Q: What does DFT (r2SCAN) give for rhombohedral InNi2PdSc4 [R-3m, no. 166]?
A: The mean interband ε″ (800–2500 nm) is 27.